Q: What does rev-vdW-DF2 give for atomic F adsorbed on Si-terminated tetragonal MoSi2(112)?
A: The shortest F-Si distance (adsorbate F, surface Si) is 1.63 Å.

Task: estimate the vdW-DF2 result for atomic F adsorbed on bare CoSi2(111), ending in a Si-Co-Si trilayer (coverage 0.91 per nm²).
Answer: shortest adsorbate–surface F–Si distance 1.65 Å

Task: estimate the r²SCAN+rVV10 result for SiMe3F adsorbed on bare Si(100), with buckled dimers (p(2×2)) (coverage 0.85 per nm², intact) (remark: at best metastable, as a reacted form is lower in r2SCAN+rVV10).
Answer: shortest adsorbate–surface F–Si distance 1.96 Å, largest Δd(Si-F) on adsorption 0.093 Å and largest Δd(Si-C) on adsorption -0.016 Å

Q: What does r²SCAN+rVV10 give for atomic F adsorbed on α-cristobalite SiO2(101) with 4.9 Si-H per nm² (coverage 0.61 per nm²) (remark: at best metastable, as a reacted form is lower in r2SCAN+rVV10; a bond of the surface opens)?
A: The shortest adsorbate–surface F–Si distance is 1.58 Å.

Task: estimate the rev-vdW-DF2 result for F atom adsorbed on PtSi(011), Si-terminated, in the setting with b < a < c.
Answer: shortest F-Si distance (adsorbate F, surface Si) 1.61 Å

Q: What does r²SCAN+rVV10 give for atomic F adsorbed on bare NiSi(010), in the setting Pnma, whose b is the shortest axis (coverage 0.89 per nm²) (remark: the thin slab distorts; the surface is metastable, as it has a lower form)?
A: The shortest adsorbate–surface F–Si distance is 1.61 Å.

Q: What does r²SCAN+rVV10 give for HF adsorbed on the clean p(2×2) Si0.5Ge0.5(100) surface with buckled dimers (coverage 0.82 per nm², intact) (remark: one random arrangement of the alloy)?
A: The shortest adsorbate–surface F–Si distance is 2.34 Å and the largest Δd(F-H) on adsorption is 0.033 Å.

Q: What does rev-vdW-DF2 give for surface-bound F atom on Si-terminated NiSi2(111)?
A: The shortest F-Si distance (adsorbate F, surface Si) is 1.62 Å.